| formula | space group | method | elastic Debye temperature [K] |
|---|---|---|---|
| MoPt | P4/mmm | GGA-PBEsol | 421.6 |
| RbKCaH4 | I4mm | PBEsol+D3(BJ) | 328.0 |
| Al2In4NP5 | Pm | MACE-MPA-0 (machine-learned potential) | 336.0 |
| HfNb5 | Cmmm | r²SCAN | 224.6 |
| Cu3S3TeV | R3m | GGA-PBEsol | 293.2 |
| Sr3S2Se | P-3m1 | GGA-PBEsol | 309.3 |
| AlGa3N3Sb | Cm | GGA-PBEsol | 451.6 |
| AgScSe4Si | I-4 | GGA-PBEsol | 160.9 |